Calculated properties

r2SCAN+U run on Zn2MnTeO6 [C2/c] finished: electric field gradient (EFG) Vzz at zinc nuclei = 2.77 ×10²¹ V/m², quadrupole asymmetry parameter for zinc = 0.87, modulus of the zinc nuclear quadrupole coupling e²Qq/h = 8.18 MHz, highest zero-field quadrupole resonance frequency of the Zn nuclei = 2.21 MHz, electric field gradient (EFG) Vzz at manganese nuclei = 4.28 ×10²¹ V/m², quadrupole asymmetry parameter for manganese = 0.53